Computed values

Calculations on AgNbWO6 (P-31c) with r²SCAN yield an elastic constant C11 of 221 GPa, an elastic constant C12 of 149 GPa, an elastic constant C13 of 35.9 GPa, an elastic constant C33 of 65.5 GPa, an elastic constant C44 of 13.9 GPa and an elastic constant C15 of 1.5 GPa.

With r²SCAN, we obtain for Ni1 Zr3 (P4/mmm) an elastic constant C11 of 194 GPa, an elastic constant C12 of 66.8 GPa, an elastic constant C13 of 89.1 GPa, an elastic constant C33 of 148 GPa, an elastic constant C44 of 52.9 GPa and an elastic constant C66 of 31.2 GPa.

With r2SCAN+rVV10, we obtain for C₁₆H₂₈N₆O₁₆U₂ (P-1) an occupation n_2p per N atom of 3.0, an occupied N 2p band centre relative to the VBM of -6.18 eV, an occupation n_1s per H atom of 0.7, an occupied H 1s band centre relative to the VBM of -5.36 eV, an occupation n_6d per U atom of 1.7 and an occupied U 6d band centre relative to the VBM of -4.05 eV.

With r2SCAN shifted to the HSE06 gap, we obtain for Mg1 O24 Pt3 S6 (R3) a computed absorption onset relative to the band gap of 0.01 eV, a photon energy at which the direct absorption coefficient reaches 10 μm⁻¹ of 2.39 eV, an α_direct at λ = 589 nm of 0.00 per μm and a maximum theoretical PV efficiency for a 0.5-micrometer-thick absorber (direct absorption only) of 13.7 %.

With r²SCAN, we obtain for Ho5 In3 (P6₃/mcm) a real part of the dielectric constant at a wavelength of 633 nm of -2.3 and an imaginary dielectric function ε_2(633 nm) of 20.

Calculations on O4 Pa1 Ti1 (P2/c) with HSE yield a computed smallest direct band-gap energy E_g,dir of 1.48 eV and a computed band gap with SOC of 1.40 eV.

With r2SCAN+rVV10, we obtain for Al1 La2 Sb4 (P-4m2) a reflectivity (450 nm) of 47 %, a reflectivity (550 nm) of 43 %, a reflectivity (633 nm) of 38 % and a reflectivity (650 nm) of 38 %.

Calculations on Al9 Mg2 Sr1 (R-3m) with r²SCAN yield an electric field gradient V_zz at Sr of 1.86 ×10²¹ V/m², a quadrupole asymmetry parameter for strontium of 0.00, a Sr quadrupolar coupling constant C_Q (absolute value) of 13.7 MHz, a highest-frequency Sr NQR line of 2.29 MHz, an electric field gradient V_zz at Mg of -0.05 ×10²¹ V/m² and a quadrupole asymmetry parameter for magnesium of 0.00.

With r²SCAN, we obtain for Ca1 Ga3 Mg9 (C2/m) an electric field gradient V_zz at Ca of -1.30 ×10²¹ V/m², a quadrupole asymmetry parameter for calcium of 0.38, a Ca quadrupolar coupling constant C_Q (absolute value) of 1.28 MHz and a highest-frequency Ca NQR line of 0.271 MHz.

With r²SCAN, we obtain for Ca2 Ir1 Si2 (P4/mbm) a plasma energy ħω_p of 3.01 eV, an rms band velocity at the Fermi level of 4.60 ×10⁵ m/s, a ρ·λ of 25.6 ×10⁻¹⁶ Ω m², a ħω_p,min of 2.04 eV, a Drude plasma energy (maximum over directions) of 3.40 eV and a ρλ product along the best axis of 20.6 ×10⁻¹⁶ Ω m².

Calculations on Ir3 La1 Si7 (R-3c) with r²SCAN yield an occupation n_5d per La atom of 2.3, an occupied La 5d band centre relative to the VBM of -4.32 eV, an occupation n_4f per La atom of 0.3, an occupied La 4f band centre relative to the VBM of -2.74 eV, an occupation n_5d per Ir atom of 8.0 and an occupied Ir 5d band centre relative to the VBM of -4.21 eV.

Calculations on In1 Ti1 (P4/mmm) with r²SCAN yield a d_NN(In–In) of 2.98 angstrom and a d_NN(Ti–Ti) of 2.98 angstrom.